Computed values

Formula & Symmetry & experimental value & Method & Heat of formation [eV atom⁻¹] \\
\hline
cubic LuNi$_4$GeB & F$\bar{4}$3m & - & DFT-r2SCAN & 0.03 \\
TiNbMo & P-3m1 & - & DFT-r2SCAN & -0.04 \\
tetragonal La$_2$WO$_6$ & I$\bar{4}$2m & La2WO6 (phase not stated): formation enthalpy = -2807 kJ/mol & DFT-PBE & -2.96 \\
orthorhombic TiNbF$_8$ & Cmmm & - & DFT-r2SCAN & -3.42 \\